Computed values

## Rb₄CeTb₃S₈ in R3̄m
r²SCAN+rVV10 results
site moments without the 4f moments of Tb (Ce): 0.99 μB

## Ti3NiAl3Si2 in P-62m
r²SCAN results
formation energy: -0.6 eV per atom

## Au₅Ge₂Bi₂ in C2/m
r²SCAN results
unscreened plasma energy of free electrons: 4.23 eV
least unscreened plasma energy over polarisations: 3.42 eV
lowest plasmon: 11.37 eV
plasmonic quality −ε1/ε2 at 633 nm: 0.36
sunlight absorbed by an opaque piece: 34 %
daylight through a 10 nm film: 18 %

## K₄N₂Br₃ in C2/c
r²SCAN+rVV10 results
electron density of states mass: 12 m_e
effective density of conduction states at 300 K: 1e+21 per cm³
distance to the next conduction band of its spin: 0.00 eV
distance to the conduction bottom of the other spin: 0.28 eV
hole density of states mass: 10 m_e
effective density of valence states at 300 K: 8.2e+20 per cm³

## MnIn2Zr2S6 in C2/m
r²SCAN results
net magnetic moment: 0.0 μB per atom

## Ba₄AgGa in P4/mmm
r²SCAN+rVV10 results
elastic constant (C11): 33.7 GPa
elastic constant (C12): 12.6 GPa
elastic constant (C13): 8.5 GPa
elastic constant (C33): 25.6 GPa
elastic constant (C44): 7.8 GPa
elastic constant (C66): 12.8 GPa

## Sr₂Sc₂Bi₂As in I4/mmm
r²SCAN+rVV10 results
interband ε2 (3 eV): 13
interband ε2 (5 eV): 5.6

## C₉H₁₄CdN₃NaO₁₀ in P1̄
r²SCAN+rVV10 results
elastic constant (C44): 13.3 GPa
elastic constant (C55): 9.6 GPa
elastic constant (C66): 17.8 GPa
elastic constant (C14): 6.3 GPa
elastic constant (C15): 4.1 GPa
elastic constant (C16): 4.4 GPa